First-principles data

water attack on cluster-modeled HfO2 (Hf(OH)2F-OHf(OH)3) with Hf-O bond rupture in aqueous solution, hydrolysis pathway, in pure water, 3 extra water molecules treated explicitly by PBE0-D3(BJ)/SMD//B3LYP-D4 (remark: this method missed its lab check; the change with temperature is unreliable; the metal has fewer neighbors than in many solids, so may react far more easily than its film; the metal may hold too few waters; ωB97M-V's barriers on metals are below measured ones; forms with a further bridge, which can be much lower, were left out) → log10 of the Eyring rate constant per bond (s⁻¹) in pure water at 80 °C 5.1, log10 of the Eyring rate constant per bond (s⁻¹) in pure water at 160 °C 6.3